Calculated properties

Na$_{3}$BrI$_{2}$ [Cm], Cm atomic arrangement with 50% mixed pairs by hybrid DFT (HSE06) (remark: doubtful: it includes the strain energy of another functional's geometry) → energy relative to the Imm2 order 1.942 meV/atom
WTiS4 [Cm] by r²SCAN+D3(BJ) → density of states within about 0.2 eV of the Fermi level 0.458 states/eV per atom
ZnNaCs$_{2}$F$_{6}$ [Fm$\bar{3}$m], (111)-plane biaxial strain: +1% by hybrid DFT (HSE06) → calculated band gap 0.00 eV
NaLiZnTe2 [P3m1], +3% biaxial strain in the (0001) plane by DFT (r2SCAN) → calculated band gap 1.21 eV
LuHBrI [P$\bar{3}$m1] by HSE06+D3(BJ) → energy of formation -1.68 eV/atom
MnYCu$_{2}$Se$_{4}$ [I$\bar{4}$2m] by MS-PBEl → density of states within about 0.2 eV of the Fermi level 0.475 states/eV per atom, spin polarisation near the Fermi level 98.40 %, largest spin moment on one atom 4.013 μB
Ti2WP2 [P4/mbm], on the lattice of Ti2WB2 by WC → density of states within about 0.2 eV of the Fermi level 0.537 states/eV per atom
ZnNa$_{4}$P$_{2}$ [R$\bar{3}$m] by hybrid DFT (HSE06) → calculated band gap 1.62 eV
Mn3Fe7Co2Pd2 [P4mm], on the lattice of Mn3Fe7Pt2Pd2 by DFT-PBEsol → mean distance from the Co site to its 12 nearest neighbours 2.525 Å
RuFeBa$_{3}$O$_{8}$ [R3m] by DFT-PBEsol → energy of formation -1.98 eV/atom
VWTa$_{2}$Te$_{8}$ [P3m1], (0001)-plane biaxial strain: +0.8% by rev-vdW-DF2 (remark: doubtful) → density of states within about 0.4 eV of the Fermi level 0.551 states/eV per atom, energy relative to the unstrained cell 1.181 meV/atom
CdPb$_{2}$S$_{3}$ [Amm2] by DFT (r2SCAN) (remark: doubtful) → mean electron mass 0.54 m_e
Sr$_{2}$SO [Pmma] by DFT (r2SCAN) → volume 22.1 Å³/atom
RbKP6 [P4/nbm] by DFT (r2SCAN) → energy of formation 0.01 eV/atom
BeSiP$_{2}$ [Amm2] by DFT (r2SCAN) → energy of formation -0.36 eV/atom
FeCaSrGeO$_{6}$ [F$\bar{4}$3m] by CHGNet 0.3.0 (machine-learned potential) → volume 11.6 Å³/atom
CuAg [R$\bar{3}$m], uniaxial [0001] strain of -1.5% by DFT (r2SCAN) → volume 14.5 Å³/atom
Ir$_{6}$PdPtSi$_{4}$ [Pm] by DFT (r2SCAN) → density of states within about 0.4 eV of the Fermi level 0.470 states/eV per atom
Bi$_{2}$S$_{2}$Te [I4/mmm] by SevenNet-0 (machine-learned potential) → lowest optical phonon at the zone centre (negative if imaginary) -29.29 cm⁻¹
Al$_{7}$Au$_{2}$Y$_{3}$ [R$\bar{3}$m] by DFT (r2SCAN) → energy of formation -0.66 eV/atom
AlNiIrMn [Pmmm] by DFT-PBEsol (remark: without LO-TO splitting) → top optical phonon 362 cm-1
Mn$_{2}$LaBaS$_{5}$ [P4/mmm], under 8 GPa by PBEsol+DMFT → largest lasting moment of a d shell in the paramagnet 3.467 μB, largest instantaneous moment of a d shell 3.651 μB
Co$_{8}$Ta [I4/mmm], ferromagnetic configuration by optPBE-vdW → density of states within about 0.4 eV of the Fermi level 1.229 states/eV per atom, spin polarisation near the Fermi level -50.20 %, largest spin moment on one atom 1.299 μB
mercurous iodide [P6$_{3}$mc], under 0.5 GPa by rev-vdW-DF2 → enthalpy relative to the I4/mmm structure 272.0 meV/atom
Al$_{12}$Ru$_{3}$Fe [Amm2] by SevenNet-0 (machine-learned potential) → energy of formation -0.48 eV/atom
V$_{2}$Ta$_{2}$NiCo$_{6}$ [P3m1], (0001)-plane biaxial strain: -3% by DFT (r2SCAN) → volume 11.8 Å³/atom
AgYSe$_{2}$ [C2/m], (100)-plane biaxial strain: +1.5% by TPSSh → calculated smallest direct gap 2.583 eV
CuGdF$_{6}$ [R$\bar{3}$m], cell parameters taken from LaCuF$_{6}$ by MS-PBEl → net moment 1.12 μB/atom
AgLaCa$_{2}$S$_{4}$ [P2/m] by MACE-MPA-0 (machine-learned potential) → energy of formation -1.72 eV/atom
La$_{5}$BaS$_{8}$ [I$\bar{4}$] by hybrid DFT (HSE06) → density of states within about 0.4 eV of the Fermi level 0.477 states/eV per atom
zinc zirconate [I4/mcm] by DFT-PBEsol → energy of formation -2.26 eV/atom
wurtzite MnTe [P63mc], -2% biaxial strain in the (10-10) plane by DFT-PBEsol (remark: not the ground state) → net moment 2.45 μB/atom